Compound	Symmetry	Theory	Electrical resistivity of a square nanowire 8 nm wide at 300 K (r2SCAN) [μΩ-cm]
Au₉RhY₅	I4, tetragonal	r²SCAN	36.3
Ti₃B₂C₂	R3̄m, rhombohedral	r²SCAN	37.7
Ti₄C₃O	R3̄m, rhombohedral	r²SCAN	45.7
Ag₂MgSc	Fm3̄m, cubic	r²SCAN	20.5
MoNb₃N₄	P6̄m2, hexagonal	r²SCAN	30.0
Zr₄Li₂N₅	P3̄m1, trigonal	r²SCAN	43.1
Au₃K₂	Immm, orthorhombic	r²SCAN	20.3
TaTcSi	P-62m	r²SCAN	86.8
Zn₂MgY	Fm3̄m, cubic	r²SCAN	22.7
Sn₄Cu₄MgLu₃	P4̄3m, cubic	r²SCAN	70.8
tetragonal pentamolybdenum trisilicide	I4/mcm, tetragonal	r²SCAN	62.3
Al₄Ga₂RhSr	P4/mmm, tetragonal	r²SCAN	22.3